## reaction Al(CH3CH(CH2)CH3)2(Cp)* → Al(CH3CH(CH2)CH3)2* + (Cp)* on Al-terminated Al3Ta(110)
harmonic transition-state theory on optB88-vdW//rev-vdW-DF2 results
remark: the same calculation in rev-vdW-DF2 missed its lab check on barriers; the barrier may be too low, as DFT didn't follow the whole path
log10 of the forward rate constant in s⁻¹ (200 °C): 11.4
log10 of the forward rate constant in s⁻¹ (300 °C): 11.7
log10 of the forward rate constant in s⁻¹ (400 °C): 11.9
log10 of the backward rate constant in s⁻¹ (300 °C, per site at unit coverages): 4.6
log10 of the reaction probability per collision from the gas (300 °C): 0.0

## W (Im-3m, cubic), freestanding 0.67-nm-thick (110)-oriented thin film, 3 atomic layers, with 7 O atoms/nm² adsorbed in an ordered layer on the top face
r2SCAN meta-GGA results
height of O above the film's highest atom: 1.16 Å
shortest distance from adsorbed O to W: 2.00 Å

## LuNdO₃ (Pnma, orthorhombic)
GGA-PBEsol results
static dielectric constant (at 0 K): 25.1

## gaseous CH3CBrCH3
ωB97M-V//ωB97X-D3(BJ) results
remark: not checked against measurements
adiabatic electron affinity: 0.71 eV

## Si(111), with one Cl on each top Si atom, after adsorbing 5.2 Cl per nm², removal of one surface atom as SiCl4(g), 1.15 nm² cell
RPBE//r2SCAN+rVV10 results
remark: not checked against measurements; a rebuilt layer, which a real surface needn't reach; an upper bound
removal energy (at the easiest site found, with any ligands taken from the surface): 0.92 eV

## the reaction CH2CHCCH* → CH2CHCC* + H* on Mo(111)
optB88-vdW//rev-vdW-DF2 results
remark: the same calculation in rev-vdW-DF2 missed its lab check
activation barrier from the adsorbed reactant: 0.39 eV
energy of the transition state relative to the gas-phase reactant: -3.41 eV

## Sb on Mo's site in free-standing monolayer 2H-MoTe2
r2SCAN+rVV10 results
remark: not checked against measurements
formation energy when neutral (from solid Sb and bcc Mo): 3.45 eV

## gas-phase dissociative ionization e⁻ + AsH2Ph → AsH2⁺ + Ph + 2 e⁻
PBE0-D3(BJ)//ωB97X-D3(BJ) results
remark: not checked against measurements
thermochemical threshold energy at 0 K: 12.54 eV

## Si dangling bond (backed by two Si and one O) with added OH near the interface of HfO2 on Si(001), 0.6 Å into the Si from interface 2, the lower (001) face of Si against HfO2
r2SCAN meta-GGA results
remark: one site in one model; shallow levels aren't counted; a lower structure may be missing
stable charge across the gap of Si: 0.00 e

## a free-standing (100) film of 3 cation layers cut from polar orthorhombic (Pmn21) HfO2, indexed on a 3.4 × 5.1 × 3.8 Å cell, bare
one-shot HSE06 on r2SCAN+rVV10 orbitals and geometries results
remark: this method missed its lab check; it may have no barrier to the lower form; only metastable; the k-mesh can miss a band edge
ionisation energy (from the bulk band edge, mean of both faces): 6.74 eV

## an interstitial O2 molecule in amorphous In-Ga-Zn oxide (In:Ga:Zn = 1:3:2), at a site beside a void where it rests at charge 0 as a triplet O2 molecule, with O bonded to no metal, and O bonded to no metal
HSE06 (relaxed in HSE06) results
remark: a learned potential made the glass; not checked against measurements, and a related check on crystals missed; one site in one model
effective correlation energy U: -0.01 eV

## GaAl7N8 (Cm), B on Ga's site, an ordered alloy
DD-RSH-CAM results
distance from the B atom to its nearest neighbour, N (charge +2): 1.50 Å
displacement of the B atom from the lattice site (charge +2): 0.36 Å
distance from the B atom to its nearest neighbour, N (charge 0): 1.66 Å
displacement of the B atom from the lattice site (charge 0): 0.02 Å

## Cl⁻ + CI⁺ ion-pair channel of gas-phase CClI under electron impact
PBE0-D3(BJ)//ωB97X-D3(BJ) results
remark: not checked against measurements
thermochemical threshold energy at 0 K: 8.65 eV

## Cu (Fm-3m, cubic), freestanding 0.25-nm-thick (110)-oriented thin film, 2 atomic layers, 300 K, current along [1-10]
RPBE on rescaled r2SCAN geometries results
remark: not checked against measurements
ballistic conductance per width: 4.46 G₀/nm
ballistic conductance per cross-sectional area: 1.33 ×10¹⁵ S/m²
ratio to the bulk's ballistic conductance per area: 1.19
ratio to the bulk's conductivity (at the same constant relaxation time): 1.22

## wurtzite AlN, Nᵢ, charge +2, spin 1/2, about C1 symmetry, nucleus: N with 4 Al at 1.82 to 1.91 Å, 2.84 Å from the atom with the most spin
DD-PBE0 on HSE06 geometries results
isotropic ¹⁴N hyperfine coupling a: 5.33 MHz
axial ¹⁴N hyperfine coupling b (A∥ = a + 2b): 1.71 MHz
net spin on the atom (in its Voronoi cell): 0.030 electrons

## wurtzite GaN (P6₃mc, hexagonal), Ge_N, net spin 0 μB at charge +5 and 1 μB at charge +4, in a metastable form at charge +4
HISS results
remark: it has rearranged away from the named sites; the same atoms are lower as another defect; one charge is never the lowest (negative U); an unsure charge correction
mass-weighted displacement ΔQ between the charge states (+5/+4): 5.60 amu^½ Å
largest displacement of an atom between the charge states (+5/+4): 0.46 Å

## In-Zn-O in the amorphous phase (In:Zn at. ratio 1:1), O atom (neighbours Zn at 1.95 Å (which has 5 O), Zn at 2.02 Å (4 O), In at 2.16 Å (4 O), In at 2.17 Å (5 O)), defect-free, quenched sample 2, 1 eV broadening, energy scale calibrated to ZnO's measured peak
r2SCAN with half a core hole results
remark: such values missed their lab check; a learned potential made the glass
onset of the O K-edge absorption (where the cross-section reaches 0.25 Mb): 531.74 eV
centroid of the O K-edge absorption (over 528 to 548 eV): 538.57 eV
peak energy of the O K-edge absorption (1st of 3 peaks): 533.5 eV
peak energy of the O K-edge absorption (2nd of 3 peaks): 537.9 eV
peak energy of the O K-edge absorption (3rd of 3 peaks): 545.3 eV

## dissociation of gaseous SiFCl₃⁺ into SiFCl₂ and Cl⁺
ωB97M-V//ωB97X-D3(BJ) results
remark: not checked against measurements
dissociation energy at 0 K: 6.23 eV

## zinc-blende GaSb (F-43m, cubic), W_Ga
DD-RSH-CAM results
remark: an unsure finite-size correction
emission width at 300 K (electron capture at charge +1): 0.20 eV

## O vacancy (V_O) in an MIM stack of amorphous HfO₂ with TaN(001) electrodes, 4.8 more O atoms/nm², 6.1 Å from the electrode's outer plane at interface 2, in the amorphous HfO2, at a site bonded to 3 Hf, 8.0×10¹³ per cm²
HSE06 hybrid DFT results
remark: one site in one model
charge state at the electrode's Fermi level: 2 e
number of Bader electrons that the electrode gains from the defect: 1.02
shortest distance across the vacancy, Hf-Hf: 3.36 Å

## 4H-SiC, Feᵢ, 4H polytype, charge +1, spin 3/2, about C3v symmetry, nucleus: Si with 4 C at 1.81 to 2.01 Å and 1 Fe at 2.15 Å, 2.15 Å from the atom with the most spin, mean of 3 alike
r2SCAN on HSE06 geometries results
net spin on the atom (in its Voronoi cell): 0.011 electrons

## a-InGaZnO₄ at a low density of 5.53 g/cm³, Ga atom (bonded to 4 O at 1.83 to 1.87 Å), defect-free, quenched sample 1
HSE06 on r2SCAN geometries results
remark: such values missed their lab check; a learned potential made the glass
quadrupole coupling C_Q of ⁷¹Ga: -13.0 MHz

## F–Pb pair (neutral atoms, isolated), lowest electronic state found, head-on collision, by centre-of-mass energy
scalar-relativistic PBE0 results
remark: not checked against measurements; lacks spin-orbit coupling, which matters here
distance of closest approach (at 1 eV): 1.550 Å
distance of closest approach (at 3 eV): 1.499 Å
distance of closest approach (at 10 eV): 1.382 Å
distance of closest approach (at 30 eV): 1.214 Å
distance of closest approach (at 100 eV): 0.976 Å

## Ge–Cd pair (neutral atoms, isolated), lowest electronic state found, relative to the separate atoms
scalar-relativistic PBE0 results
remark: not checked against measurements
interaction energy (1.4 Å apart): 28.33 eV
interaction energy (1.5 Å apart): 18.31 eV
interaction energy (1.6 Å apart): 11.78 eV
interaction energy (1.8 Å apart): 4.572 eV
interaction energy (2 Å apart): 1.341 eV
interaction energy (2.2 Å apart): -0.070 eV